First-principles data

Calculations on Al on the Ni site in Al₃Ni [Pnma, #62] with RPBE + dilute-defect thermodynamics (remark: not checked against measurements) yield an E_f^eff (300 °C, stoichiometric) of 1.47 eV, an apparent activation energy of defect formation at 300 °C for a 0.2 at.% Al excess of 0.17 eV and an apparent activation energy of defect formation at 300 °C for a 0.2 at.% Ni excess of 2.44 eV.
With RPBE + dilute-defect thermodynamics, we obtain for an Al monovacancy in Al₄Ca [I4/mmm, #139] (mult. 4, site sym. 4mm) (remark: the same calculation in r2SCAN missed its lab check on diffusion in compounds) an E_f^eff (300 °C, stoichiometric) of 0.60 eV, an apparent activation energy of defect formation at 300 °C for a 0.2 at.% Al excess of 0.73 eV and an apparent activation energy of defect formation at 300 °C for a 0.2 at.% Ca excess of 0.06 eV.
Calculations on interstitial Pd in Pd2Al3 [P-3m1] (in an open site, not as a dumbbell, lowest such form found) with RPBE + dilute-defect thermodynamics (remark: not checked against measurements) yield an E_f^eff (300 °C, stoichiometric) of 0.50 eV, an apparent activation energy of defect formation at 300 °C for a 0.2 at.% Al excess of 0.80 eV and an apparent activation energy of defect formation at 300 °C for a 0.2 at.% Pd excess of 0.00 eV.
Calculations on a Si self-interstitial in CaSi₂ [R-3m, #166] (interstitial void site, not a split interstitial, lowest-energy configuration found) with RPBE + dilute-defect thermodynamics (remark: not checked against measurements) yield an E_f^eff (300 °C, stoichiometric) of 2.10 eV, an apparent activation energy of defect formation at 300 °C for a 0.2 at.% Ca excess of 2.91 eV and an apparent activation energy of defect formation at 300 °C for a 0.2 at.% Si excess of 1.69 eV.
Calculations on interstitial Rh in RhAl [Pm-3m] (Rh-Rh dumbbell on Rh's site, oriented about ⟨101⟩) with r2SCAN + dilute-defect thermodynamics (remark: not checked against measurements) yield an E_f^eff (300 °C, stoichiometric) of 7.44 eV, an apparent activation energy of defect formation at 300 °C for a 0.2 at.% Al excess of 8.28 eV and an apparent activation energy of defect formation at 300 °C for a 0.2 at.% Rh excess of 6.59 eV.
Calculations on a Ni self-interstitial in Ni₅Al₃ [Cmmm, #65] (Ni–Ni dumbbell at Ni site, axis close to ⟨010⟩, lattice setting a < b) with PBEsol + dilute-defect thermodynamics (remark: not checked against measurements) yield an E_f^eff (300 °C, stoichiometric) of 3.69 eV, an apparent activation energy of defect formation at 300 °C for a 0.2 at.% Al excess of 3.86 eV and an apparent activation energy of defect formation at 300 °C for a 0.2 at.% Ni excess of 3.53 eV.
Calculations on Si_Mo–Mo_i defect pair in Mo₃Si [Pm-3n, #223] (minimum-energy arrangement from the configurations searched) with RPBE + dilute-defect thermodynamics (remark: not checked against measurements) yield an E_f^eff (300 °C, stoichiometric) of 5.88 eV, an apparent activation energy of defect formation at 300 °C for a 0.2 at.% Mo excess of 7.16 eV and an apparent activation energy of defect formation at 300 °C for a 0.2 at.% Si excess of 4.60 eV.
With RPBE + dilute-defect thermodynamics, we obtain for a Si self-interstitial in Ta₂Si [I4/mcm, #140] (interstitial void site, not a split interstitial, lowest-energy configuration found) (remark: not checked against measurements) an E_f^eff (300 °C, stoichiometric) of 4.97 eV, an apparent activation energy of defect formation at 300 °C for a 0.2 at.% Si excess of 3.36 eV and an apparent activation energy of defect formation at 300 °C for a 0.2 at.% Ta excess of 7.20 eV.
With r2SCAN + dilute-defect thermodynamics, we obtain for a Si monovacancy in W₅Si₃ [I4/mcm, #140] (site symmetry 422, multiplicity 4) (remark: this method missed its lab check on diffusion in compounds) an E_f^eff (300 °C, stoichiometric) of 0.74 eV, an apparent activation energy of defect formation at 300 °C for a 0.2 at.% Si excess of 1.58 eV and an apparent activation energy of defect formation at 300 °C for a 0.2 at.% W excess of 0.43 eV.
With r2SCAN + dilute-defect thermodynamics, we obtain for an Al self-interstitial in Al₃Nb [I4/mmm, #139] ((Al-Al)_Al dumbbell interstitial, ~⟨001⟩ orientation, D0₂₂ lattice) (remark: not checked against measurements) an E_f^eff (300 °C, stoichiometric) of 3.76 eV, an apparent activation energy of defect formation at 300 °C for a 0.2 at.% Al excess of 3.14 eV and an apparent activation energy of defect formation at 300 °C for a 0.2 at.% Nb excess of 4.23 eV.
With PBEsol + dilute-defect thermodynamics, we obtain for an Al self-interstitial in Al₃Zr [Pm-3m, #221] (Al-Al split interstitial at an Al site, axis close to ⟨001⟩) (remark: not checked against measurements) an E_f^eff (300 °C, stoichiometric) of 3.49 eV, an apparent activation energy of defect formation at 300 °C for a 0.2 at.% Al excess of 3.23 eV and an apparent activation energy of defect formation at 300 °C for a 0.2 at.% Zr excess of 3.70 eV.
Calculations on a Si monovacancy in Hf₂Si [I4/mcm, #140] with r2SCAN + dilute-defect thermodynamics (remark: this method missed its lab check on diffusion in compounds) yield an E_f^eff (300 °C, stoichiometric) of 2.70 eV, an apparent activation energy of defect formation at 300 °C for a 0.2 at.% Hf excess of 0.08 eV and an apparent activation energy of defect formation at 300 °C for a 0.2 at.% Si excess of 4.50 eV.
With RPBE + dilute-defect thermodynamics, we obtain for Si on Ni's site paired with interstitial Ni in NiSi [Pnma] (lowest such form found) (remark: not checked against measurements) an E_f^eff (300 °C, stoichiometric) of 2.59 eV, an apparent activation energy of defect formation at 300 °C for a 0.2 at.% Ni excess of 3.37 eV and an apparent activation energy of defect formation at 300 °C for a 0.2 at.% Si excess of 1.49 eV.
Calculations on Si on the Pd site in PdSi [Pnma, #62] with r2SCAN + dilute-defect thermodynamics (remark: not checked against measurements) yield an E_f^eff (300 °C, stoichiometric) of 1.45 eV, an apparent activation energy of defect formation at 300 °C for a 0.2 at.% Pd excess of 3.07 eV and an apparent activation energy of defect formation at 300 °C for a 0.2 at.% Si excess of -0.01 eV.
Calculations on a Cu monovacancy in CuAl₂ [I4/mcm, #140] with r2SCAN + dilute-defect thermodynamics (remark: this method missed its lab check on diffusion in compounds) yield an E_f^eff (300 °C, stoichiometric) of 0.84 eV, an apparent activation energy of defect formation at 300 °C for a 0.2 at.% Al excess of 0.39 eV and an apparent activation energy of defect formation at 300 °C for a 0.2 at.% Cu excess of 1.30 eV.
Calculations on a Si self-interstitial in Pt₂Si [I4/mmm, #139] (interstitial void site, not a split interstitial, lowest-energy configuration found) with PBEsol + dilute-defect thermodynamics (remark: not checked against measurements) yield an E_f^eff (300 °C, stoichiometric) of 2.73 eV, an apparent activation energy of defect formation at 300 °C for a 0.2 at.% Pt excess of 4.02 eV and an apparent activation energy of defect formation at 300 °C for a 0.2 at.% Si excess of 0.89 eV.
With r2SCAN + dilute-defect thermodynamics, we obtain for an Al self-interstitial in Al₂Sc [Fd-3m, #227] (Al-Sc dumbbell on the Sc site, approximately along ⟨1-11⟩) (remark: not checked against measurements) an E_f^eff (300 °C, stoichiometric) of 3.95 eV, an apparent activation energy of defect formation at 300 °C for a 0.2 at.% Al excess of 3.42 eV and an apparent activation energy of defect formation at 300 °C for a 0.2 at.% Sc excess of 4.48 eV.
Calculations on an Al monovacancy in Al₃Ti [I4/mmm, #139] (Strukturbericht D022, Wyckoff position of multiplicity 4, point symmetry -4m2) with RPBE + dilute-defect thermodynamics (remark: the same calculation in r2SCAN missed its lab check on diffusion in compounds) yield an E_f^eff (300 °C, stoichiometric) of 2.38 eV, an apparent activation energy of defect formation at 300 °C for a 0.2 at.% Al excess of 2.68 eV and an apparent activation energy of defect formation at 300 °C for a 0.2 at.% Ti excess of 2.07 eV.
Calculations on a Ni self-interstitial in NiAl [Pm-3m, #221] (Ni-Ni split interstitial at an Ni site, axis close to ⟨101⟩) with PBEsol + dilute-defect thermodynamics (remark: not checked against measurements) yield an E_f^eff (300 °C, stoichiometric) of 3.88 eV, an apparent activation energy of defect formation at 300 °C for a 0.2 at.% Al excess of 4.55 eV and an apparent activation energy of defect formation at 300 °C for a 0.2 at.% Ni excess of 3.54 eV.
Calculations on Si on the Mo site in Mo₅Si₃ [I4/mcm, #140] (Wyckoff position of multiplicity 16, site symmetry m..) with RPBE + dilute-defect thermodynamics (remark: not checked against measurements) yield an E_f^eff (300 °C, stoichiometric) of 2.25 eV, an apparent activation energy of defect formation at 300 °C for a 0.2 at.% Mo excess of 3.26 eV and an apparent activation energy of defect formation at 300 °C for a 0.2 at.% Si excess of 0.67 eV.
With RPBE + dilute-defect thermodynamics, we obtain for Al vacancy in Mo3Al [Pm-3n] (remark: the same calculation in r2SCAN missed its lab check on diffusion in compounds) an E_f^eff (300 °C, stoichiometric) of 2.91 eV, an apparent activation energy of defect formation at 300 °C for a 0.2 at.% Al excess of 3.84 eV and an apparent activation energy of defect formation at 300 °C for a 0.2 at.% Mo excess of 1.98 eV.
Calculations on an Al self-interstitial in Al₂Lu [Fd-3m, #227] (interstitial void site, not a split interstitial, lowest-energy configuration found) with r2SCAN + dilute-defect thermodynamics (remark: not checked against measurements) yield an E_f^eff (300 °C, stoichiometric) of 4.12 eV, an apparent activation energy of defect formation at 300 °C for a 0.2 at.% Al excess of 3.55 eV and an apparent activation energy of defect formation at 300 °C for a 0.2 at.% Lu excess of 4.69 eV.
With r2SCAN + dilute-defect thermodynamics, we obtain for Hf on the Al site in HfAl [Cmcm, #63] (remark: not checked against measurements) an E_f^eff (300 °C, stoichiometric) of 1.34 eV, an apparent activation energy of defect formation at 300 °C for a 0.2 at.% Al excess of 2.68 eV and an apparent activation energy of defect formation at 300 °C for a 0.2 at.% Hf excess of 0.00 eV.
Calculations on an Al monovacancy in Al₅Mo [R-3c, #167] (multiplicity-12 lattice site with local symmetry 3.) with r2SCAN + dilute-defect thermodynamics (remark: this method missed its lab check on diffusion in compounds) yield an E_f^eff (300 °C, stoichiometric) of 1.14 eV, an apparent activation energy of defect formation at 300 °C for a 0.2 at.% Al excess of 1.29 eV and an apparent activation energy of defect formation at 300 °C for a 0.2 at.% Mo excess of 0.74 eV.
With PBEsol + dilute-defect thermodynamics, we obtain for Si on the Zr site in ZrSi₂ [Cmcm, #63] (remark: not checked against measurements) an E_f^eff (300 °C, stoichiometric) of 1.79 eV, an apparent activation energy of defect formation at 300 °C for a 0.2 at.% Si excess of -0.02 eV and an apparent activation energy of defect formation at 300 °C for a 0.2 at.% Zr excess of 5.56 eV.
Calculations on a Ca monovacancy in Al₂Ca [Fd-3m, #227] with r2SCAN + dilute-defect thermodynamics (remark: this method missed its lab check on diffusion in compounds) yield an E_f^eff (300 °C, stoichiometric) of 1.46 eV, an apparent activation energy of defect formation at 300 °C for a 0.2 at.% Al excess of 0.56 eV and an apparent activation energy of defect formation at 300 °C for a 0.2 at.% Ca excess of 2.80 eV.
With RPBE + dilute-defect thermodynamics, we obtain for a Pt self-interstitial in PtAl [P2₁3, #198] (interstitial void site, not a split interstitial, lowest-energy configuration found) (remark: not checked against measurements) an E_f^eff (300 °C, stoichiometric) of 3.69 eV, an apparent activation energy of defect formation at 300 °C for a 0.2 at.% Al excess of 4.77 eV and an apparent activation energy of defect formation at 300 °C for a 0.2 at.% Pt excess of 2.99 eV.
Calculations on a Ti self-interstitial in TiSi₂ [Fddd, #70] (Si-site Ti-Si dumbbell, minimum-energy dumbbell among those found, axes labelled in order of increasing length (a shortest, c longest)) with PBEsol + dilute-defect thermodynamics (remark: not checked against measurements) yield an E_f^eff (300 °C, stoichiometric) of 4.09 eV, an apparent activation energy of defect formation at 300 °C for a 0.2 at.% Si excess of 5.97 eV and an apparent activation energy of defect formation at 300 °C for a 0.2 at.% Ti excess of 2.40 eV.
With RPBE + dilute-defect thermodynamics, we obtain for Al on the Cu site in CuAl [C2/m, #12] (monoclinic cell with β = 125°, site of point symmetry m and multiplicity 4, lowest such form identified) (remark: not checked against measurements) an E_f^eff (300 °C, stoichiometric) of 0.51 eV, an apparent activation energy of defect formation at 300 °C for a 0.2 at.% Al excess of 0.00 eV and an apparent activation energy of defect formation at 300 °C for a 0.2 at.% Cu excess of 0.86 eV.
Calculations on a Si self-interstitial in NbSi₂ [P6₂22, #180] (interstitial void site, not a split interstitial, lowest-energy configuration found) with PBEsol + dilute-defect thermodynamics (remark: not checked against measurements) yield an E_f^eff (300 °C, stoichiometric) of 3.40 eV, an apparent activation energy of defect formation at 300 °C for a 0.2 at.% Nb excess of 4.53 eV and an apparent activation energy of defect formation at 300 °C for a 0.2 at.% Si excess of 2.33 eV.
With PBEsol + dilute-defect thermodynamics, we obtain for a Ti self-interstitial in TiSi [Pnma, #62] (two Ti atoms sharing one Ti site (split interstitial), lowest in energy of those found) (remark: not checked against measurements) an E_f^eff (300 °C, stoichiometric) of 5.83 eV, an apparent activation energy of defect formation at 300 °C for a 0.2 at.% Si excess of 7.51 eV and an apparent activation energy of defect formation at 300 °C for a 0.2 at.% Ti excess of 4.16 eV.
Calculations on an Al self-interstitial in AuAl [P2₁/m, #11] (most stable open-site configuration found, dumbbells excluded, monoclinic angle β = 92°) with PBEsol + dilute-defect thermodynamics (remark: not checked against measurements) yield an E_f^eff (300 °C, stoichiometric) of 1.97 eV, an apparent activation energy of defect formation at 300 °C for a 0.2 at.% Al excess of 1.49 eV and an apparent activation energy of defect formation at 300 °C for a 0.2 at.% Au excess of 2.46 eV.